Simulation summary

| Crystal | Space group | System | Method | Remark | Result |
|---|---|---|---|---|---|
| gaseous AsH2(OEt) | - | - | PBE0-D3(BJ) | - | μ 1.27 D; highest occupied molecular orbital (HOMO) energy -7.83 eV; calculated H-L gap 7.28 eV; zero-point vibrational correction 225.6 kJ/mol; S° at T = 298 K 326 J/(mol K); harmonic wavenumber of the strongest infrared band 2116 1/cm |
| CH2NH adsorbed on Mo(110) | - | - | r²SCAN+rVV10//rev-vdW-DF2 | the same calculation in rev-vdW-DF2 missed its lab check | E_ad (negative = bound) -2.92 eV; formation energy relative to CH4(g), NH3(g) and H2(g) -0.24 eV |
| reactant complex of the gas-phase oxidative addition RhCp + SiH2Cl2 → RhH(SiHCl2)Cp | - | on the triplet surface | PBE0-D3(BJ)//ωB97X-D3(BJ) | not checked against measurements | relative enthalpy ΔH at 298 K (isolated reactants taken as zero) -74.4 kJ/mol |
| additional cobalt atom in the amorphous Al2O3 matrix | - | q = 0, average of the lowest-energy sites of the cells | PBEsol on r²SCAN geometries | not checked against measurements; a learned potential made the glass; the glass settled further in some cells; this method may prefer other sites | E_sol (ref. bulk Co) 3.39 eV; solution energy (atomic Co reference) -2.43 eV |
| dehydrated a-SiO2 (strained, exposed Si sites, 1.4 free OH nm⁻²) | - | intact adsorbed SiHMe3, surface concentration Γ = 0.69 nm⁻² | r²SCAN on r²SCAN+rVV10 geometries | one small patch, and a learned potential made the glass; the surface is metastable, as it has a lower form; at best metastable, as a reacted form is lower | adsorption-induced vacuum level shift ΔE_vac (relative to the surface without adsorbate) -0.88 eV |
| amorphous indium gallium zinc oxide with an atomic ratio of In:Ga:Zn = 1:3:6 | - | Zn atom (bonded to 4 O; to 5 O without the defect; 3.78 Å from the defect) at an O vacancy holding one H (charge -1; as H on metal; the missing O was bonded to 2 Ga and 2 Zn; nearest metals Ga at 1.3 Å, Zn at 1.8 Å, Zn at 2.0 Å, Zn at 3.1 Å and Ga at 3.6 Å) | HSE06 on r²SCAN geometries | such values missed their lab check; a learned potential made the glass; metals trap two of the electrons, and in HSE06 such forms are almost never as stable as charge +1; includes a lasting rearrangement of the glass | ⁶⁷Zn quadrupolar coupling constant C_Q -13.7 MHz |
| 4H-SiC | P63mc | interstitial Co, in the lowest form on its migration path | GGA-PBEsol | the supercell may bias an open shell's anisotropy; not checked against measurements | algebraically smallest eigenvalue of P_ij, the elastic dipole tensor, in the +1 charge state with E_F at the valence-band edge (positive if the crystal expands) 3.9 eV; P_2 (principal elastic dipole components ordered P_1 ≤ P_2 ≤ P_3, positive = expansive), q = +1, E_F = E_VBM 13.3 eV; maximum eigenvalue of the elastic dipole tensor P_ij for q = +1 and E_F = E_VBM (positive = expansive) 13.3 eV |
| W (110), bare | - | reaction [C5H7O2]* + Mo(NMe2)4 → NMe2* + [C5H7O2]Mo(NMe2)3* (Mo(NMe2)4 = tetrakis(dimethylamido)molybdenum) at a full inhibitor layer of acetylacetone (enol) (bound by Hacac → C5H7O2* + ½ H2; 2.7 per nm²), less one molecule per cell,, 1.48 nm² surface unit cell, gas-phase pressure of 10 Pa | transition-state theory on optB88-vdW//r²SCAN+rVV10 | not checked against measurements; from a constrained structure, not a true saddle; its electronic state is in doubt; with estimated vibrations | log₁₀ of the net reaction rate per surface site (s⁻¹) at 150 °C, side reactions ignored -24.2; log₁₀ of the net reaction rate per surface site (s⁻¹) at 250 °C, side reactions ignored -20.7; log₁₀ of the net reaction rate per surface site (s⁻¹) at 350 °C, side reactions ignored -18.3 |
| B2 MgAg | Pm-3m, No. 221 | - | TASK | not checked against measurements | Sharvin conductance per unit area through the (001) plane 0.770 ×10¹⁵ S/m²; Sharvin conductance per unit area through the (110) plane 0.786 ×10¹⁵ S/m²; Sharvin conductance per unit area through the (111) plane 0.835 ×10¹⁵ S/m²; average Sharvin conductance per unit area over all plane orientations 0.797 ×10¹⁵ S/m² |
| interstitial hydrogen near the interface between amorphous SiO2 and amorphous InGaZnO4 in model 2 | - | 5.0 Å from interface 2 in a-SiO2, bonded to 1 O for q = +1 and to 1 Si for q = -1 | HSE | one site in one model | total spin magnetization in charge state +1 0.00 μB; length of the shortest bond formed by the H atom, with O, charge state +1 0.979 Å; IAO atomic charge of H for the defect in charge state +1 0.43 e |
| PtAl | P2_13, No. 198 | native Pt interstitial (Pt_i) | r²SCAN | not checked against measurements | E_f,eff (300 °C, stoichiometric composition) 4.14 eV |
| gaseous WCl3Br2 | - | name: dibromotrichlorotungsten | ωB97X-D3(BJ) | - | maximum Hirshfeld spin population on a single Cl atom 0.08; unpaired spin population on each bromine from Hirshfeld analysis 0.04 |
| GaAs (F-43m) with Ge replacing 3.12% of the As atoms (6.9×10²⁰ cm⁻³) | - | neutral dopants arranged periodically, fixed undoped r2SCAN cell, without spin-orbit interaction | r²SCAN | not checked against measurements | E_V(doped) − E_V(undoped) with the host cores aligned 0.118 eV; unfolded weight at the valence band edge E_v 95 %; Ge contribution to the valence band maximum 5.8 %; ΔE_CBM (doped minus undoped, host cores aligned) 0.073 eV; conduction-band-edge spectral weight after doping 96 %; percentage contribution of germanium to the conduction band minimum (CBM) 0.9 % |
| amorphous In-Zn oxide (In:Zn = 1:5) | - | O atom (bonded to 4 Zn at 1.98 to 2.06 Å), defect-free, quenched sample 1 | LAK on r²SCAN geometries | such values missed their lab check; a learned potential made the glass | ¹⁷O quadrupole coupling constant (C_Q) -2.17 MHz |
| TMA adsorbed on Si(100)-(2×1) with one Br on each dimer atom | - | intact molecule, surface coverage 0.85 nm^-2 | RPBE-D3//r²SCAN+rVV10 | not checked against measurements; counts from the monomer, though the vapour can be largely dimers; at best metastable, as a reacted form is lower in r2SCAN+rVV10 | energy of adsorption, negative when adsorption is favorable -0.38 eV |
| PZT 50/50 | R3m, No. 160 | substitutional Si impurity at the Ti site (Si_Ti) | HSE | this charge state isn't settled | d_min(Si–O), q = +4 1.64 Å; silicon displacement from the lattice site in the +4 charge state 0.65 Å; d_min(Si–O), q = +3 1.64 Å; silicon displacement from the lattice site in the +3 charge state 0.66 Å; d_min(Si–O), q = 0 1.79 Å; silicon displacement from the lattice site in the 0 charge state 0.09 Å |